harmonic transition-state theory on RPBE//rev-vdW-DF2 run on Ni(CH₂CHCH₂)* + H* → Ni* + CH₃CHCH₂* on Ni₂Al₃ (101̄1), Al-terminated surface (remark: the surface itself rearranges; the saddle is only one stage's, and another may be higher; a lower minimum than the products' lies just after the saddle; DFT didn't follow the whole path) finished: 300 °C reverse rate constant per site at unit coverages, log10(k/s⁻¹) = 1.4
DFT (r2SCAN) run on Ge-I, vacancy-Sn pair (V(Ge)–Sn(Ge)), lowest-energy configuration for each charge state finished: Ω_rel for q = -1 with EF at the valence-band maximum = -15.0 Å^3, V_rel (q = -1, EF = CBM) = -22.5 Å^3, min. slope of formation energy vs. (001) biaxial tensile strain across orientational variants of the defect, q = -1, EF = VBM = 77 meV/%, max. slope of formation energy vs. (001) biaxial tensile strain across orientational variants of the defect, q = -1, EF = VBM = 109 meV/%, minimum ∂E_form/∂ε over orientations, uniaxial tension along [110] with lateral relaxation, charge state -1, Fermi level at Ev = -34 meV/%, max ∂E_form/∂ε for [110] uniaxial stress, tension positive, maximum taken over orientations, charge state q = -1, εF = VBM = 109 meV/%
r²SCAN+rVV10 run on OH-terminated β-Ga₂O₃(010) with 5.8 terminal and 5.8 bridging hydroxyls per nm², surface O atom (bonded to H, and to O of the adsorbate; 0.2 Å above the adsorbate-free surface's top heavy atom) beside reacted atomic O (turned into HO2 (with OH from the slab, on Ga)), surface coverage 0.73 nm⁻² (remark: other products may be lower) finished: bond distance R(O–H) = 0.97 Å, d(O–O) to the adsorbate = 1.46 Å
DFT (r2SCAN) run on SiGe (F-43m) with S on 1.56% of the Si sites (3.7×10²⁰ cm⁻³), ordered alloy, periodic array of neutral dopants, at the undoped r2SCAN lattice, site symmetry -43m, no spin-orbit coupling (remark: not checked against measurements; another form is close in energy, and other methods may prefer it; its carriers are neither clearly free nor bound) finished: calculated mean energy of the in-gap dopant band (VBM = 0) = 0.62 eV, calculated E_bottom(in-gap impurity band) − EV = 0.23 eV, calculated upper edge of the dopant-induced band in the gap with respect to the valence-band maximum = 0.75 eV, proportion of in-gap impurity band states occupied by electrons = 95 %, weight of the in-gap impurity states on the S site = 12 %, in-gap IB weight on the NN atoms of S = 40 %
HSE06 on r²SCAN geometries run on amorphous In-Zn-O with In:Zn = 5:1, In atom (bonded to 6 O; 3.83 Å from the defect) at an O vacancy holding two H (charge 0; as two H on metals; the missing O was bonded to 3 In; nearest metals In at 2.0 Å, In at 2.1 Å, In at 2.2 Å, In at 3.3 Å and Zn at 3.3 Å) (remark: such values missed their lab check, which had only other elements; a learned potential made the glass) finished: ¹¹⁵In nuclear quadrupole coupling constant (C_Q) = -336 MHz
HSE06 on r²SCAN+rVV10 geometries run on a 6-layer stack of MoS2 in AbA BcB AbA BcB CaC BcB stacking, sites lettered from the bottom, anions in capitals (remark: not checked against measurements) finished: wavefunction weight on layer 6 from the bottom at the valence band edge Ev = 7 %, K-point conduction-band minimum (CBM) measured from the upper-surface vacuum level = -4.271 eV, fraction of the CBM state localized on layer 1 from the bottom = 0.00 %, fraction of the CBM state localized on layer 2 from the bottom = 0.00 %, fraction of the CBM state localized on layer 3 from the bottom = 100 %, fraction of the CBM state localized on layer 4 from the bottom = 0.00 %
HSE06 ΔSCF run on amorphous Al₂O₃ layer on beta-Ga₂O₃(2̄01), Al atom (bonded to 1 H at 1.69 Å and 3 O at 1.77 to 1.78 Å; bonded to the added H; 0.5 Å into the amorphous Al2O3 from the interface) at an O vacancy with added 2 H (charge +2; 0.6 Å into the amorphous Al2O3 from the interface) in a stack (remark: atoms' shifts narrowly missed their lab check; one small model of the interface; the glass has partly ordered; atoms move off their sites; the frozen core made Al's shifts 12% off in test molecules) finished: Al 2p core-level shift with respect to the mean binding energy in the interior of a-Al₂O₃ without the defect = 0.75 eV
rev-vdW-DF2 run on clean silver (111) surface, ordered monolayer of the sulfonic acid C4H10O3S (R-SO3H → RSO3* + ½ H2, R = butyl) (remark: this kind of calculation missed its lab check) finished: most stable coverage by energy per molecule (among 3.47, 3.97 and 4.63) = 3.97 molecules/nm²
LAK on r²SCAN geometries run on 3C-SiC (space group F-43m) doped with 3.0×10²¹ cm⁻³ Cd occupying 6.25% of the Si sites, neutral dopants arranged periodically, fixed undoped r2SCAN cell, without spin-orbit interaction (remark: not checked against measurements; its carriers are neither clearly free nor bound; the valence band edge is ill-defined) finished: calculated average energy above EV of the second-lowest minority-spin defect band in the gap = 0.76 eV, calculated bottom of the second-lowest minority-spin impurity band in the gap above the valence band edge = 0.61 eV, calculated E_top of the second-lowest minority-spin gap impurity band, referenced to EV = 0.96 eV, filling of the second-lowest minority-spin impurity band in the gap = 5 %, percentage of the second-lowest minority-spin in-gap impurity band on Cd = 19 %, projection of the second-lowest minority-spin in-gap impurity band onto the atoms adjacent to Cd = 41 %
HSE06 + one-dimensional multiphonon theory run on 3C-SiC, Ga dopant on a Si site (Ga(Si)), overall spin moment 1 μB when the defect charge is 0, 0 μB when it is -1 (remark: from an extrapolated curve; near or past the s-wave limit, so it only shows fast capture; such values missed their lab check badly, and real capture can be far faster) finished: direct multiphonon hole capture cross-section at 300 K, charge state -1 = 7.3e-13 cm², direct multiphonon hole capture cross-section at 150 K, charge state -1 = 1.4e-12 cm², direct multiphonon hole capture cross-section at 450 K, charge state -1 = 4.8e-13 cm², hole trapping coefficient at 300 K via direct multiphonon emission, trap charge state -1 prior to capture = 6.5e-06 cm³/s, local Arrhenius activation energy of the cross-section for capturing a hole at charge -1, near 300 K = -0.03 eV
HSE06 on r²SCAN geometries run on amorphous Ga-Zn-O with Ga:Zn = 1:5, metal with a share of the trapped electrons at interstitial H (charge -1; with two electrons trapped on metals) (remark: such values missed their lab check; a learned potential made the glass; some sites may ionize in a larger cell; most sites include a lasting rearrangement of the glass; most sites are probably less stable than at charge +1) finished: absolute ⁷¹Ga C_Q (mean of 11 sites where that metal is Ga) = 23.6 MHz, lowest absolute value of e²qQ/h (C_Q) for ⁷¹Ga among 11 such sites occupied by gallium = 9.3 MHz, maximum absolute ⁷¹Ga quadrupolar coupling constant C_Q among 11 sites where that atom is Ga = 29.8 MHz, 1σ site-to-site scatter of the unsigned ⁷¹Ga quadrupole coupling C_Q (e²qQ/h) for 11 sites where the atom in question is Ga = 5.7 MHz
optB88-vdW//rev-vdW-DF2 run on the reaction RhO(CH2CHCHCH2)* → RhO* + CH2CHCHCH2* on Rh(100) (remark: the same calculation in rev-vdW-DF2 missed its lab check) finished: ETS − EIS, with the adsorbed reactant as initial state = 0.42 eV
harmonic transition-state theory on rev-vdW-DF2 run on the reaction CoH(PF3)4* → CoH(PF3)3* + PF3* on Co/Si-terminated CoSi(100) precovered with 6.4 Cl per nm², 1.56 nm² cell (remark: this method missed its lab check on clean surfaces' barriers; may be too fast, as any rise to the separated fragments isn't counted) finished: log10 of the forward rate constant in s⁻¹ at 200 °C = -1.3, log10 of the forward rate constant in s⁻¹ at 300 °C = 1.1, log10 of the forward rate constant in s⁻¹ at 400 °C = 2.9, log10(reaction probability per collision from the gas) at 300 °C, site blocking by the layer ignored = -12.7
rev-vdW-DF2 run on reaction Ti(N(CH3)2)2Cl2* + H* → Ti(N(CH3)2)2Cl* + HCl* on Si-terminated C54-TiSi2(111) precovered with 13.9 H per nm², surface cell area 1.36 nm² (remark: this method missed its lab check on clean surfaces' barriers; the surface itself rearranges; the barrier may be too high, as the path starts above the reactants' lowest state; the layer rearranges into a higher form than its reference, and a lower one may exist; may include a further rebuilding of the surface) finished: Ea relative to separately adsorbed reactants = 2.23 eV
G0W0@ωB97X-D3(BJ)//ωB97X-D3(BJ) run on gaseous C7F8, name: octafluorotoluene (remark: not checked against measurements) finished: binding energy of occupied level 20, counted from the highest, with levels of like energy grouped = 25.4 eV, binding energy of occupied level 21, counted from the highest, with levels of like energy grouped = 26.1 eV, binding energy of occupied level 22, counted from the highest, with levels of like energy grouped = 28.6 eV, binding energy of occupied level 23, counted from the highest, with levels of like energy grouped = 38.8 eV, binding energy of occupied level 24, counted from the highest, with levels of like energy grouped = 39.5 eV
transition-state theory on r²SCAN+rVV10 run on amorphous phase of Al₃O₃N, reaction Al-O + H2 → Al-H + H-O of one molecule with one Al-O bond, attack at Al bearing 2 O and 2 N, one 1.79 Å bond chosen as representative, leaving O attached to 3 Al with its other bonds 119° and 139° from it (remark: not checked against measurements; a learned potential made the glass; other bonds change too; the search is unsure in glasses with a metal; rough, as the saddle's unstable mode wasn't resolved; the attacked bond doesn't fully break; no tunnelling or back reaction) finished: common logarithm of the rate per bond in s⁻¹ at sorption equilibrium with 1 bar of gas at 400 °C = -15.0, common logarithm of the rate per bond in s⁻¹ at sorption equilibrium with 1 bar of gas at 900 °C = -5.9
DFT (r2SCAN) run on MoN (Pnma, orthorhombic), one added atom of palladium, N-site kick-out, with the displaced N kept in the cell finished: QTAIM atomic charge q(Pd) = -0.71 e, atomic magnetic moment of palladium = 0 μ_B, relaxation volume = 22.7 Å^3, minimum Pd-Mo distance = 2.40 Å, minimum Pd-N distance = 2.68 Å
r²SCAN on r²SCAN+rVV10 geometries run on fluorinated (001) surface of monoclinic HfO₂ with a bridging F coverage of 7.6 nm⁻², O atom (bonded to C; one of 4 alike) of intact adsorbed Mo(CO)6, surface coverage 0.95 nm⁻² (remark: one of several forms of this termination; the surface is metastable, as it has a lower form) finished: ground-state Bader charge of O = -1.13 e, Bader charge of O with the core hole (hole charge included) = -0.67 e, adsorbate's uptake of Bader electrons in response to core ionisation (overstates the charge transfer) = 0.06, spread of the O 1s initial-state shifts across like atoms (highest minus lowest) = 0.25 eV
hybrid DFT (HSE06) run on t-phase ZrO₂ (space group P42/nmc) with 3.12 cation% Ge and 3.12 cation% Ce, zero stress, one Zr₃₀GeCeO₆₄ special quasirandom structure (SQS) (remark: the same calculation in r2SCAN+rVV10 missed its lab check) finished: average low-frequency dielectric constant at constant strain = 44.8, lowest principal static dielectric constant at constant strain = 19.7, intermediate principal static κ at fixed strain = 56.7, maximum principal static dielectric constant, strain-clamped = 58.0
HSE06 on r²SCAN geometries run on amorphous Ga-Zn-O with Ga:Zn = 2:1, O atom (bonded to 1 Ga and 2 Zn; 3.33 Å from the defect) at interstitial H (charge -1; as a hydroxyl; nearest metals Ga at 2.4 Å, Zn at 2.5 Å, Ga at 2.7 Å, Zn at 2.8 Å and Ga at 2.9 Å) (remark: such values missed their lab check; a learned potential made the glass; metals trap two of the electrons; includes a lasting rearrangement of the glass) finished: electric quadrupole coupling constant C_Q of the O-17 nucleus = 4.53 MHz
HSE06 on r²SCAN geometries run on amorphous In-Ga-Zn-O (In:Ga:Zn = 2:3:1), O atom (bonded to 1 In and 2 Ga; 3.90 Å from the defect) at an O vacancy (charge 0; the missing O was bonded to 2 In and 2 Ga; nearest metals In at 1.9 Å, Ga at 1.9 Å, Ga at 2.4 Å, In at 2.4 Å and In at 3.6 Å) (remark: such values missed their lab check; a learned potential made the glass) finished: electric quadrupole coupling constant C_Q of the O-17 nucleus = 5.97 MHz
DFT (r2SCAN) run on MoSi₂ (P6₂22, hexagonal), decohesion between adjacent (101̄1) planes, C40 structure, cut through one atomic plane with its atoms split between the two sides, Si-terminated on both sides (remark: treated as a metal, though r2SCAN gives it a small gap) finished: elastic stiffness C′_33 (x′_3 along the plane normal) = 443 GPa
ωB97M-V without VV10//ωB97X-D3(BJ) run on gaseous SbMe2(NEt2), name: (diethylamido)dimethylantimony finished: total dipole moment = 0.60 D
LDA on r²SCAN+rVV10 geometries run on isolated slab with 6 metal-atom layers built from bulk P42/nmc ZrO₂ in the (101) orientation, indexed on a 3.6 × 3.6 × 5.2 Å cell, clean surfaces, 1 Hf substituting for Zr per 45 Å² cell, dopants in the central layers (remark: not checked against measurements) finished: solution energy (taking up monoclinic HfO2 and giving off monoclinic ZrO2) = 0.080 eV per Hf, doping-induced change in vacuum-level offset (absolute value) = 0.00 eV
B3LYP-D4/C-PCM run on first transition state in the aqueous cleavage of the Si-N bond of Si(OSiH3)(NH2)2-NHSiH3 (a cluster model of silicon oxynitride) by H3PO4 with H3O⁺, 3 further explicit waters, etchant at 1 mol/L, its parts already together, associative path; at this point: Si-O forms finished: Si–N_LG distance (LG: leaving group) = 1.672 Å, magnitude of the imaginary frequency ν‡ = 34 cm⁻¹, length of the forming Si–O bond = 2.615 Å, angle of the bond being formed to the leaving-group bond = 77 degrees
harmonic transition-state theory on rev-vdW-DF2 run on reaction Si2Cl6* → SiCl2SiCl3* + Cl* on Si-terminated CoSi2(111) precovered with 2.7 Me-amd per nm², 1.49 nm² cell, Me-amd: N,N'-dimethylacetamidinate (remark: this method missed its lab check on clean surfaces' barriers; the layer has a lower arrangement that the search missed; the barrier may be too low, as DFT didn't follow the whole path; may be too fast, as any rise to the separated fragments isn't counted) finished: log10 of the forward rate constant in s⁻¹ at 200 °C = 10.8, log10 of the forward rate constant in s⁻¹ at 300 °C = 11.2, log10 of the forward rate constant in s⁻¹ at 400 °C = 11.5, log10(reaction probability per collision from the gas) at 300 °C, site blocking by the layer ignored = -0.9
r²SCAN+rVV10 run on otherwise pristine mixed-dimer GaP(001)(2×4), reaction PH3(g) + Cl* → PH2* + HCl(g) (exchange with a surface group; the molecule's H atom bonds to the surface group's Cl atom, and the rest of the molecule stays on the surface) at a surface Ga atom, H on an adjacent P atom, 2.36 nm² surface cell finished: outward dipole change Δμ per cell (TS − initial surface) = 0.43 e Å, Δμz per cell (z outward, surface after the step minus surface before, any gaseous product removed) = 0.44 e Å
r²SCAN+rVV10 run on AbbA BccB In₂SeTe homobilayer of GaSe-type layers, sequence Se-In-In-Te / Te-In-In-Se from the bottom up, registry given bottom first, anions in caps (remark: not checked against measurements) finished: valence band edge vs. the vacuum level above the top surface (at 0.19 of the way along Γ→K) = -5.774 eV, wavefunction weight on layer 1 from the bottom at the valence band edge Ev = 48 %, wavefunction weight on layer 2 from the bottom at the valence band edge Ev = 52 %, CBM energy at the Γ point referenced to the top-surface vacuum level = -4.488 eV, fraction of the CBM state localized on layer 1 from the bottom = 52 %, fraction of the CBM state localized on layer 2 from the bottom = 48 %
HSE06 on r²SCAN+rVV10 geometries run on P42/nmc tetragonal ZrO₂, Ho on 6.25% of cation sites, compensating O vacancies on 1.56% of O sites, zero stress, one Zr₃₀Ho₂O₆₃ special quasirandom structure (SQS) (remark: not checked against measurements; 4f levels left out) finished: calculated VBM–CBM gap (counting any defect levels) = 5.64 eV
hybrid DFT (HSE06) run on interstitial H near the SiO₂/Si₀.₇₅Ge₀.₂₅(001) interface, with the Si₀.₇₅Ge₀.₂₅ strained to Si, 0.6 Å into the amorphous SiO2 from interface 1, bonded to 1 Si at charge +1, bonded to 1 Si at charge -1, Fermi level at the VBM of Si0.75Ge0.25, against H2 molecules (remark: one site in one model; includes a wider rearrangement of the stack; not checked against measurements) finished: formation energy of the +1 charge state = -0.32 eV
PBE0-D3(BJ)/SMD//B3LYP-D4 run on hydrolytic cleavage of the aluminum–oxygen bond of the Al₂O₃ model compound AlCl₂(H₂O)-OAl(OH)₂(H₂O) by H2O in an aqueous medium, hydrolytic cleavage in neat water with 3 additional explicit waters (remark: this method missed its lab check; the metal has fewer neighbors than in many solids, so may react far more easily than its film; the metal may hold too few waters; ωB97M-V's barriers on metals are below measured ones; forms with a further bridge, which can be much lower, were left out) finished: activation free energy at 25 °C (largest rise from the reactants or any earlier minimum) = 53.8 kJ mol⁻¹, common logarithm of the transition-state theory (TST) rate per bond per second in pure water at 25 °C = 3.4
PBEsol ΔSCF on r²SCAN+rVV10 geometries run on 0.25 ML O(fcc)/Ir(111)-(2×2), O atom (in C3CoNO4; bonded to C; O-C 1.17 Å) of reacted Co(CO)3(NO) (split into C2CoNO3 (on Ir) and CO (on Ir and O)), surface coverage 0.98 nm⁻² (remark: its lab check passed, but had no case like this; other products may be lower) finished: O 1s core-level binding energy relative to EF (calibrated against one experimental peak) = 531.10 eV